Calculations on NiSi growth by thermal ALD from the tetramethylethylenediamine complex Ni(tmeda)Cl2 followed by SiH2I2 on a NiSi(111) surface terminated by both Ni and Si (doses: 10 Pa for 2 s then 100 Pa for 10 s, with 5 s purges, tmeda: tetramethylethylenediamine) with a mean-field microkinetic model on r2SCAN+rVV10//rev-vdW-DF2 (worse than guessing on published processes) (remark: this model missed its lab check; growth from the precursor alone may be false; the model has no sink for the precursor's carbon, so any that stays limits growth; some by-products' volatility is assumed; the precursor may be bound too weakly, as this method favours another spin; self-limited growth, off the film's composition; the amount may depend on the film's assumed reach) yield a net number of Ni atoms deposited per unit area per cycle at 200 °C of 2.8 atoms/nm², a net number of Si atoms deposited per unit area per cycle at 200 °C of 5.5 atoms/nm², a net number of Ni atoms deposited per unit area per cycle at 300 °C of 12 atoms/nm², a net number of Si atoms deposited per unit area per cycle at 300 °C of 24 atoms/nm², a net number of Ni atoms deposited per unit area per cycle at 400 °C of 13 atoms/nm² and a net number of Si atoms deposited per unit area per cycle at 400 °C of 27 atoms/nm².
Calculations on thermal ALD of NiSi2 on Si-terminated NiSi2(111) from NiCp2, then Si2Cl6, then H2 (doses: 10 Pa for 2 s then 100 Pa for 10 s then 100 Pa for 10 s, with 5 s purges) with a mean-field microkinetic model on optB88-vdW//rev-vdW-DF2 (worse than guessing on published processes) (remark: this model missed its lab check; growth from the precursor alone may be false; the model has no sink for the precursor's carbon, so any that stays limits growth; saturation is unsure, as dense layers rebuild the surface; no growth of NiSi2, with solid C favoured; that may be false, as this functional puts deposition too far uphill; not yet steady) yield a net number of Ni atoms deposited per unit area per cycle at 300 °C of 0.047 atoms/nm² and a net number of Si atoms deposited per unit area per cycle at 300 °C of 0.021 atoms/nm².
With a mean-field microkinetic model on RPBE//rev-vdW-DF2 (worse than guessing on published processes), we obtain for thermal ALD of Ni2Si on Ni-terminated δ-Ni2Si(100) (axes b < a < c) from NiCp2, then Si3H8 (doses: 10 Pa for 2 s then 100 Pa for 10 s, with 5 s purges) (remark: this model missed its lab check; the model has no sink for the precursor's carbon, so any that stays limits growth; saturation is unsure, as dense layers rebuild the surface; no growth of Ni2Si; that may be false, as this functional puts deposition too far uphill) a net number of Ni atoms deposited per unit area per cycle at 100 °C of 0.00 atoms/nm², a net number of Si atoms deposited per unit area per cycle at 100 °C of 0.00 atoms/nm², a net number of Ni atoms deposited per unit area per cycle at 200 °C of 0.00 atoms/nm², a net number of Si atoms deposited per unit area per cycle at 200 °C of 0.00 atoms/nm², a net number of Ni atoms deposited per unit area per cycle at 300 °C of 0.00 atoms/nm² and a net number of Si atoms deposited per unit area per cycle at 300 °C of 0.00 atoms/nm².